Calculated properties

HSE06 predicts that O-site N in amorphous Ga-Zn mixed oxide ([Ga]:[Zn] = 5:1) (O site, pre-defect bonds to Ga of 1.83/1.84/1.92 Å, EF = EC, vs. ½N2 and ½O2) (remark: a learned potential made the glass; not checked against measurements, and a related check on crystals missed; a single hole may be bound too weakly; one site in one model) has a formation energy at charge 0 of 4.79 eV.